First-principles data

With an independent-particle absorption spectrum (r²SCAN, shifted to G0W0's gap), we obtain for TiSn2O6 (space group P42/mnm) (gap: G0W0, wavelength: 589, thickness: 500) a calculated height of the onset of absorption above the band gap of 0.87 eV, a refractive index at 589 nm of 2.09 and a birefringence at 589 nm of 0.119.